## oxygen vacancy with an added nitrogen atom near the interface of monoclinic HfO₂(001) deposited on amorphous SiO₂, 0.8 Å from interface 2, on the monoclinic HfO₂ side
TASK results
remark: one site in one model; a metastable level in HSE06; the same calculation in HSE06 missed its lab check
E(+1/0) − Ev, m-HfO₂: 1.97 eV
E(0/-1) − Ev, m-HfO₂: 1.71 eV